DFT results

Calculations on BaCo(PO$_4$)F (P2$_1$2$_1$2$_1$) with HSE06 yield a calculated least direct gap of 4.84 eV.
Calculations on Rb$_2$U$_2$VS$_6$ (C2/m) with HSE06 yield a calculated least direct gap of 1.88 eV.
Calculations on C$_{11}$H$_9$N$_5$O (P2$_1$) with HSE06 yield a calculated least direct gap of 4.19 eV and a calculated band gap with spin-orbit coupling of 3.96 eV.
With HSE06, we obtain for Na$_4$Ni$_5$O$_{10}$ (P$\bar{1}$) a calculated least direct gap of 2.04 eV.
With HSE06, we obtain for Rb$_2$KReO$_4$ (I$\bar{4}$) a calculated least direct gap of 3.35 eV, a calculated band gap with spin-orbit coupling of 3.21 eV and a calculated least direct gap with spin-orbit coupling of 3.36 eV.
Calculations on C11H12N2O4S (P-1) with HSE06 yield a calculated least direct gap of 3.90 eV and a calculated band gap with spin-orbit coupling of 3.84 eV.
With HSE06, we obtain for CrP$_4$O$_{11}$ (P2$_1$/c) a calculated least direct gap of 3.98 eV.
With GW (G0W0@r²SCAN), we obtain for GaCr2VO6 (R3) a calculated least direct gap of 1.82 eV, a calculated band gap with spin-orbit coupling of 1.78 eV, a quasiparticle weight at valence top of 0.69 and a quasiparticle weight at conduction bottom of 0.68.
Calculations on Ba2MgB2S6 (R-3m) with r²SCAN yield a calculated least direct gap of 1.08 eV.
With HSE06, we obtain for manganese dicyanamide (Mn(dca)2) a calculated least direct gap of 4.91 eV.
Calculations on C26H36N2O2 (P-1) with HSE06 yield a calculated least direct gap of 4.68 eV and a calculated band gap with spin-orbit coupling of 4.63 eV.
With GW (G0W0@r²SCAN), we obtain for copper(I) sulfate (Cu$_2$SO$_4$) (Fddd) a calculated least direct gap of 3.14 eV, a quasiparticle weight at valence top of 0.69, a quasiparticle weight at conduction bottom of 0.76, a calculated band gap with spin-orbit coupling of 3.09 eV and a calculated least direct gap with spin-orbit coupling of 3.13 eV.
With HSE06, we obtain for C15H15N3O5S (P-1) a calculated least direct gap of 4.76 eV and a calculated band gap with spin-orbit coupling of 4.72 eV.
Calculations on K3Cr(AsO4)2 (P-3m1) with HSE06 yield a calculated least direct gap of 4.27 eV.
Calculations on ordered Bi$_2$Te$_{0.5}$S$_{2.5}$ (C2/m) with HSE06 yield a calculated least direct gap of 1.03 eV, a calculated band gap with spin-orbit coupling of 0.31 eV and a calculated least direct gap with spin-orbit coupling of 0.31 eV.
Calculations on LiMg$_4$Fe$_2$H$_{13}$ (P6$_3$/mmc) with HSE06 yield a calculated least direct gap of 4.27 eV and a calculated band gap with spin-orbit coupling of 4.26 eV.
With HSE06, we obtain for Cs4Br3Cl (Cmmm) a calculated least direct gap of 5.65 eV, a calculated band gap with spin-orbit coupling of 5.48 eV and a calculated least direct gap with spin-orbit coupling of 5.48 eV.
Calculations on Tl$_3$PmSm$_2$S$_6$ (C2/m) with HSE06 (remark: 4f levels left out) yield a calculated least direct gap of 2.71 eV, a calculated band gap with spin-orbit coupling of 2.17 eV and a calculated least direct gap with spin-orbit coupling of 2.53 eV.
With HSE06, we obtain for Cs$_2$PoOF$_4$ (Cmcm) a calculated least direct gap of 6.36 eV, a calculated band gap with spin-orbit coupling of 5.80 eV and a calculated least direct gap with spin-orbit coupling of 5.80 eV.
With HSE06, we obtain for IrAsP (P2$_1$/c) a calculated least direct gap of 1.62 eV, a calculated band gap with spin-orbit coupling of 0.85 eV and a calculated least direct gap with spin-orbit coupling of 1.61 eV.
With HSE06, we obtain for Pr$_2$ZrS$_5$ (Pnma) (remark: 4f levels left out) a calculated least direct gap of 1.81 eV.
With GW (G0W0@r²SCAN), we obtain for BaMnSbF (P4/nmm) a calculated least direct gap of 1.62 eV, a calculated band gap with spin-orbit coupling of 1.47 eV, a quasiparticle weight at valence top of 0.74 and a quasiparticle weight at conduction bottom of 0.74.
With HSE06, we obtain for Cu$_2$CoTi$_3$(PO$_4$)$_6$ (P1) a calculated least direct gap of 0.71 eV.
Calculations on BaHfSe$_3$ (P6$_3$/mmc) with HSE06 yield a calculated least direct gap of 0.19 eV, a calculated band gap with spin-orbit coupling of 0.19 eV and a calculated least direct gap with spin-orbit coupling of 0.19 eV.